First-principles data

According to vdW-DF-cx, HfNbPtS6 (space group P3m1, trigonal) (-3% biaxial strain in the (0001) plane) has an electronic density of states near the Fermi level (within about 0.2 eV) of 0.256 states/eV per atom. At the r2SCAN level, CuIr7 (space group Fm-3m, cubic) (-3% biaxial strain in the (001) plane, other dimensions held) (remark: doubtful: the average over energy may be far from the value at the Fermi level itself, and can even change the other way) shows an electronic density of states near the Fermi level (within about 0.2 eV) of 1.148 states/eV per atom. According to r2SCAN, A15 AuV3 (+1.5% biaxial strain in the (111) plane) has an electronic density of states near the Fermi level (within about 0.2 eV) of 1.589 states/eV per atom and an average in-plane stress (tensile positive) of 3.704 GPa. According to WC, MnTaMoIr (space group F-43m) has an electronic density of states near the Fermi level (within about 0.2 eV) of 0.844 states/eV per atom, an average v_F of 2.744 10⁵ m/s, a degree of spin polarisation around E_F of 67.18 % and a maximum local spin moment of 2.966 μ_B. At the PBEsol level, CeFTe (space group P4/nmm, tetragonal) shows an electronic density of states near the Fermi level (within about 0.2 eV) of 2.780 states/eV per atom, a degree of spin polarisation around E_F of 97.93 % and a maximum local spin moment of 0.947 μ_B. According to r2SCAN, Sc3CoSn3Ge2 (space group P-62m) has an electronic density of states near the Fermi level (within about 0.2 eV) of 0.808 states/eV per atom. According to N12-SX, Ag7Cd (space group Fm-3m, cubic) has an electronic density of states near the Fermi level (within about 0.2 eV) of 0.245 states/eV per atom. According to PBEsol, TiMoTaC3 (space group P3m1) (-3% uniaxial strain along [0001], other dimensions held) has an electronic density of states near the Fermi level (within about 0.2 eV) of 0.380 states/eV per atom, a strain energy E_s of 16.94 meV/atom and a uniaxial normal stress (compression negative) of -17.39 GPa. According to SCAN, MnP-type zirconium monotelluride (+4.5% shear strain between [010] and [001]) has an electronic density of states near the Fermi level (within about 0.2 eV) of 0.401 states/eV per atom. At the MVS level, CN3Ru2V2 (space group Cmmm, orthorhombic) shows an electronic density of states near the Fermi level (within about 0.2 eV) of 0.806 states/eV per atom. At the r2SCAN level, Al4InN2Sb3 (space group R3m, rhombohedral) shows an electronic density of states near the Fermi level (within about 0.2 eV) of 0.163 states/eV per atom. According to PBEsol, B19 MoPt (+1.5% biaxial strain in the (001) plane) has an electronic density of states near the Fermi level (within about 0.2 eV) of 0.794 states/eV per atom, an average v_F of 3.507 10⁵ m/s, a strain energy E_s of 12.48 meV/atom and an average in-plane stress (tensile positive) of 8.521 GPa. At the PBEsol level, C2Hf4InSb (space group P-6m2, hexagonal) (at 5 GPa) (remark: doubtful: the average over energy may be far from the value at the Fermi level itself, and can even change the other way) shows an electronic density of states near the Fermi level (within about 0.2 eV) of 0.319 states/eV per atom. At the HSEsol+SOC level, Nb2NiV (space group Ama2, orthorhombic) (-0.8% uniaxial strain along [010]) shows an electronic density of states near the Fermi level (within about 0.2 eV) of 0.706 states/eV per atom. According to PBEsol, SnZr2 (space group I4/mcm, tetragonal) has an electronic density of states near the Fermi level (within about 0.2 eV) of 0.515 states/eV per atom. According to r2SCAN, Hf3InO (space group Cmcm, orthorhombic) (-1.5% biaxial strain in the (001) plane) has an electronic density of states near the Fermi level (within about 0.2 eV) of 0.412 states/eV per atom, a strain energy E_s of 7.280 meV/atom and an average in-plane stress (tensile positive) of -4.634 GPa. At the r2SCAN level, GeMoSe3Te (space group Pm) (on the lattice of SnMoSe3Te) shows an electronic density of states near the Fermi level (within about 0.2 eV) of 0.392 states/eV per atom. At the LDA level, CdI2-type titanium ditelluride (-2% biaxial strain in the (11-20) plane) shows an electronic density of states near the Fermi level (within about 0.2 eV) of 0.505 states/eV per atom and an average v_F of 4.118 10⁵ m/s. At the revTPSS level, TiCu2Al (space group P63/mmc) shows an electronic density of states near the Fermi level (within about 0.2 eV) of 0.427 states/eV per atom. According to PBEsol, Cu2Co2PtAl5 (space group C2/m) has an electronic density of states near the Fermi level (within about 0.2 eV) of 0.362 states/eV per atom. At the MS-B86bl level, FSTb (space group P4/nmm, tetragonal) (remark: doubtful: the cells may be in different spin or electronic states, so their differences needn't come from the stated change) shows an electronic density of states near the Fermi level (within about 0.2 eV) of 1.689 states/eV per atom. According to r2SCAN, CoCrPt2 (space group P4/mmm, tetragonal) (+4.5% biaxial strain in the (001) plane, other dimensions held) has an electronic density of states near the Fermi level (within about 0.2 eV) of 1.183 states/eV per atom, a degree of spin polarisation around E_F of -27.27 % and a maximum local spin moment of 3.275 μ_B. At the rMS-RPBEl level, AlBa2P2 (space group Cmc21, orthorhombic) (remark: doubtful) shows an electronic density of states near the Fermi level (within about 0.2 eV) of 0.315 states/eV per atom. At the MGGAC level, Cu2Si3 (space group P-3m1, trigonal) shows an electronic density of states near the Fermi level (within about 0.2 eV) of 0.332 states/eV per atom. According to OFR2, Ge4PdPt3 (space group Pm, monoclinic) has an electronic density of states near the Fermi level (within about 0.2 eV) of 0.261 states/eV per atom. At the r2SCAN level, C4Cr2MoTa (space group Pmm2, orthorhombic) (-1.5% uniaxial strain along [010]) shows an electronic density of states near the Fermi level (within about 0.2 eV) of 0.483 states/eV per atom, a strain energy E_s of 5.167 meV/atom and a uniaxial normal stress (compression negative) of -11.02 GPa. According to SOGGA, InN2Zn7 (space group P4/mmm, tetragonal) (remark: doubtful) has an electronic density of states near the Fermi level (within about 0.2 eV) of 0.307 states/eV per atom. At the PBEsol level, RuSi (space group P4/nmm) shows an electronic density of states near the Fermi level (within about 0.2 eV) of 0.511 states/eV per atom, an average v_F of 3.787 10⁵ m/s, a modulus of rigidity (Hill average) of 79.33 GPa, a VRH Young's modulus of 213.0 GPa, an elastic constant C11 of 291.6 GPa and an elastic constant C12 of 247.0 GPa. At the r2SCAN level, FeHf2Re3 (space group R-3m, rhombohedral) shows an electronic density of states near the Fermi level (within about 0.2 eV) of 0.585 states/eV per atom, a degree of spin polarisation around E_F of 2.23 % and a maximum local spin moment of 2.665 μ_B. At the r2SCAN level, Ni2AgCu3Al2 (space group R3m) shows an electronic density of states near the Fermi level (within about 0.2 eV) of 0.379 states/eV per atom. According to r2SCAN, C4Nb2Ti3 (space group C2/m, monoclinic) (-3.6% biaxial strain in the (010) plane) has an electronic density of states near the Fermi level (within about 0.2 eV) of 0.321 states/eV per atom, a strain energy E_s of 53.63 meV/atom and an average in-plane stress (tensile positive) of -21.43 GPa. At the HSE06 level, BaCa2CdSnZn2 (space group R3m, rhombohedral) shows an electronic density of states near the Fermi level (within about 0.2 eV) of 0.535 states/eV per atom.